First-principles data

tetragonal Ca₂CdGe₃Pt₄ (#115); HISS; computed bandgap 0.00 eV
rhombohedral CoOsZr₂ (#166); DFT-HSE06 (remark: not the ground state); computed bandgap 0.00 eV